Within CCSD(T)//ωB97X-D3(BJ), the vapor-phase ligand metathesis of Sn(C₂H₅)(CH₃)₃ with Zn(C₂H₅)₂ giving Sn(C₂H₅)₂(CH₃)₂ and Zn(C₂H₅)(CH₃) (remark: not checked against measurements) is found to have an enthalpy of reaction at 298 K of -8.6 kJ mol⁻¹.
the gas-phase abstraction Ti(CH3CH(CH3)O)4 + CH3 → Ti(CH3CH(CH3)O)3(CH3C(CH3)O) + CH4 was studied in r2SCAN-D4//ωB97X-D3(BJ) (remark: the same calculation in ωB97M-V missed its lab check on transition metals' reaction enthalpies), where its enthalpy of reaction at 298 K equals -69.4 kJ mol⁻¹.
the gas-phase conversion of NiCl₂ to Ni(CH₃CH₂O)Cl via protonolysis by CH₃CH₂OH with release of HCl was studied in ωB97M-V//ωB97X-D3(BJ) (remark: this method missed its lab check on transition metals' reaction enthalpies), where its enthalpy of reaction at 298 K equals 53.5 kJ mol⁻¹, its ΔG of reaction at 100 °C and 1 bar equals 53.1 kJ mol⁻¹, its ΔG of reaction at 200 °C and 1 bar equals 53.3 kJ mol⁻¹, its ΔG of reaction at 300 °C and 1 bar equals 53.4 kJ mol⁻¹ and its ΔG of reaction at 400 °C and 1 bar equals 53.5 kJ mol⁻¹.
Within PW6B95-D3(BJ)//ωB97X-D3(BJ), gas-phase Ir(acac)(CO)₂ + PH₃ → Ir(PH₂)(CO)₂ + Hacac (Hacac: acetylacetone (enol), acac: acetylacetonate) (remark: the same calculation in ωB97M-V missed its lab check on transition metals' reaction enthalpies) is found to have an enthalpy of reaction at 298 K of 135.9 kJ mol⁻¹.
the gas-phase ligand exchange CrO2Cl2 + AlH(CH3)2 → CrH(O)2Cl + Al(CH3)2Cl was studied in CCSD(T)//ωB97X-D3(BJ) (remark: not checked against measurements; a species has a lower, rearranged form), where its enthalpy of reaction at 298 K equals -90.0 kJ mol⁻¹.
the homogeneous gas reaction in which IrH(PF₃)₃ oxidatively adds HCl to afford IrH₂Cl(PF₃)₃ was studied in PBE0-D3(BJ)//ωB97X-D3(BJ) (remark: the same calculation in ωB97M-V missed its lab check on transition metals' reaction enthalpies), where its enthalpy of reaction at 298 K equals -114.8 kJ mol⁻¹.
Within CCSD(T)//ωB97X-D3(BJ), the gas-phase conversion of WCl₂F₃ to WClF₄ via protonolysis by HF with release of HCl (remark: the same calculation in ωB97M-V missed its lab check on transition metals' reaction enthalpies; strong spin-orbit coupling is left out) is found to have an enthalpy of reaction at 298 K of -3.9 kJ mol⁻¹.
Within r2SCAN-D4//ωB97X-D3(BJ), the vapor-phase ligand metathesis of NbI₅ with Al(CH₃)₂Cl giving NbClI₄ and Al(CH₃)₂I (remark: not checked against measurements) is found to have an enthalpy of reaction at 298 K of 1.0 kJ mol⁻¹.
the gas-phase protolysis Pt(CH3)(NH2)2Cp + NH3 → Pt(NH2)3Cp + CH4 was studied in PBE0-D3(BJ)//ωB97X-D3(BJ) (remark: the same calculation in ωB97M-V missed its lab check on transition metals' reaction enthalpies; a ground state's spin is unsure), where its enthalpy of reaction at 298 K equals 32.3 kJ mol⁻¹.
Within CCSD(T)//ωB97X-D3(BJ), the gas-phase formation of SiBr₃SiCl₃ and HBr from SiBr₄ and SiHCl₃ by silylation (remark: not checked against measurements) is found to have an enthalpy of reaction at 298 K of 76.3 kJ mol⁻¹.
Within CCSD(T)//ωB97X-D3(BJ), gas-phase protolytic ligand exchange between HfF₄ and (CH₃)₃CNH₂ forming Hf((CH₃)₃CNH)F₃ and HF (remark: the same calculation in ωB97M-V missed its lab check on transition metals' reaction enthalpies) is found to have an enthalpy of reaction at 298 K of 89.3 kJ mol⁻¹.
the gas-phase ligand exchange Nb((CH3)3CN)(N(CH3)2)3 + SiH2I2 → Nb((CH3)3CN)(N(CH3)2)2I + SiH2IN(CH3)2 was studied in PBE0-D3(BJ)//ωB97X-D3(BJ) (remark: not checked against measurements), where its enthalpy of reaction at 298 K equals -94.2 kJ mol⁻¹.